Computed values

| Formula | Space group | Functional | Result |
|---|---|---|---|
| SbO<sub>2</sub>(OH) | Fdd2 | DFT-HSE06 | theoretical direct gap E<sub>g</sub>^dir 3.16 eV |
| CaCu<sub>2</sub>O<sub>4</sub> | I4<sub>1</sub>/a | DFT-HSE06 | theoretical direct gap E<sub>g</sub>^dir 2.34 eV |
| MnSc<sub>2</sub>O<sub>4</sub> | Fd-3m | DFT-HSE06 | theoretical direct gap E<sub>g</sub>^dir 4.48 eV; volumetric mass density 4.03 g/cm^3; energy above the convex hull of competing phases 1 meV atom⁻¹ |
| Ba<sub>3</sub>PbCl<sub>8</sub> | Pm | DFT-HSE06 | theoretical direct gap E<sub>g</sub>^dir 5.13 eV; theoretical electronic band gap E<sub>g</sub> with SOC included 4.30 eV |
| Zr3SiO8 | I-42m | DFT-HSE06 | theoretical direct gap E<sub>g</sub>^dir 5.86 eV |
| AgZn<sub>2</sub>AlS<sub>4</sub> | I-4 | DFT-HSE06 | theoretical direct gap E<sub>g</sub>^dir 2.96 eV |
| Rb<sub>2</sub>Se<sub>2</sub> | P-62m | DFT-HSE06 | theoretical direct gap E<sub>g</sub>^dir 2.19 eV |
| CuFeO<sub>3</sub> | R-3 | HSEsol | theoretical direct gap E<sub>g</sub>^dir 1.84 eV; volumetric mass density 5.90 g/cm^3; energy above the convex hull of competing phases 133 meV atom⁻¹ |
| CaZnF4 | I41/a | DFT-HSE06 | theoretical direct gap E<sub>g</sub>^dir 7.84 eV |
| Cs<sub>2</sub>PBr<sub>5</sub> | I4mm | DFT-HSE06 | theoretical direct gap E<sub>g</sub>^dir 3.41 eV |
| potassium perrhenate | I4<sub>1</sub>/a | DFT-HSE06 | theoretical direct gap E<sub>g</sub>^dir 5.67 eV |
| LiBrO<sub>4</sub> | I-4 | DFT-HSE06 | theoretical direct gap E<sub>g</sub>^dir 6.34 eV; theoretical electronic band gap E<sub>g</sub> with SOC included 6.02 eV |